First-principles data

We ran r²SCAN+rVV10 with HSE06 band edges on the Ti(0001) [P63/mmc]/InSe(0001) [P-6m2] interface (remark: this method failed a lab check: a barrier's change between two metals on one substrate) and found that its electron barrier height is 0.64 eV and its hole barrier height is 0.46 eV.
When Nb3Au on amorphous HfSiO4 is calculated with r²SCAN (remark: a learned potential made the glass), the workfunction of the detached gate metal is 4.174 eV and the unrelaxed work of separation is 1.117 J/m^2.
When V3Si on a c-BN(110) substrate is calculated with r²SCAN with HSE06 band edges (remark: this method failed its lab check), the electron barrier height is 3.13 eV and the hole barrier height is 2.66 eV.
When I4/mcm CuAl2(110) on Fm-3m HfO2(111) is calculated with r²SCAN+rVV10, the minimum atom–atom distance between film and substrate is 1.82 Å and the interfacial dipole is 1.22 eV.
We ran r²SCAN+rVV10 on Pb(111) on top of Nb2O5(100) and found that its equilibrium interfacial distance d0 is 2.68 Å.
When Re(0001) on top of LiCl(001) is calculated with r²SCAN+rVV10 (remark: this method failed a lab check: a work of adhesion's change between two substrates), the W_sep is 0.45 J/m^2, the work of adhesion (capped at twice the metal surface energy) is 0.45 J/m^2 and the contact angle θ is 149 deg.
When Au3Cu on an InAlP2(001) substrate is calculated with r²SCAN, the interfacial energy is 0.48 J/m^2.
When Be3Sb deposited on Al2O3 is calculated with r²SCAN (remark: a learned potential made the glass; this method failed a lab check: effective work function on HfO₂), the effective work function is 3.609 eV.
We ran r²SCAN with HSE06 band edges on TiSi3 deposited on ZrO2 (remark: a learned potential made the glass; doubtful) and found that its hole barrier height is 3.884 eV.
When CaSi on a Ge(110) substrate is calculated with r²SCAN with HSE06 band edges, the electron barrier height is 0.58 eV and the hole barrier height is 0.08 eV.
We ran r²SCAN+rVV10 on I-42d AgAlTe2(110) on P-4m2 CdZnTe2(112) [zincblende (110)], fit 2 (remark: not checked against measurements) and found that its band offset VBM(AgAlTe2) − VBM(CdZnTe2) is 0.00 eV and its band offset CBM(AgAlTe2) − CBM(CdZnTe2) is 0.46 eV.
When Nb3Ge on an AlSb(110) substrate is calculated with r²SCAN with HSE06 band edges (remark: this method failed its lab check), the electron barrier height is 0.84 eV and the hole barrier height is 0.73 eV.
We ran r²SCAN+rVV10 on Pm-3m TmMg(100) on I4/mmm Nd2O2Te(102) (remark: this method failed a lab check: work of separation) and found that its W_sep is 1.49 J/m^2.
We ran r²SCAN+rVV10 with HSE06 band edges on the Ta3S2(010) [Aem2]/HfPdSn(110) [F-43m] interface (remark: this method failed a lab check: a barrier's change between two metals on one substrate) and found that its electron barrier height is 0.27 eV and its hole barrier height is 0.31 eV.
When ZrRh3 on ZnO(0001) is calculated with r²SCAN, the interfacial energy is -0.81 J/m^2.
We ran r²SCAN+rVV10 on I-42d ZnGeAs2(110) on I-42d ZnSnAs2(110) (remark: not checked against measurements) and found that its band offset VBM(ZnGeAs2) − VBM(ZnSnAs2) is 0.01 eV and its band offset CBM(ZnGeAs2) − CBM(ZnSnAs2) is 0.33 eV.